According to PET-OMAD-S (machine-learned potential), ordered Cd₀.₇₅Zn₀.₂₅Te (space group Cm, monoclinic) ((001)-plane biaxial strain: +3%) has an E(ε) − E(0) of 9.803 meV/atom and a mean in-plane stress σ∥ (positive = tensile) of 1.570 GPa. According to PET-OMat-S+D3(BJ) (machine-learned potential), Al₆Ga₂P₇N (space group Cm, monoclinic) (+1.5% [001]/[010] shear strain) has an E(ε) − E(0) of 0.542 meV/atom and a τ of 0.612 GPa. According to PET-OMat-S (machine-learned potential), TaNbTiN₃ (space group P-6m2, hexagonal) (under uniaxial strain of +1% in the [11-20] direction) has an E(ε) − E(0) of 1.492 meV/atom and a uniaxial stress (+ tensile, − compressive) of 4.459 GPa. According to DFT-PBEsol, Fe₆CoPt (space group P4/mmm, tetragonal) ((001)-plane biaxial strain: +3%) (remark: doubtful) has an E(ε) − E(0) of 12.96 meV/atom.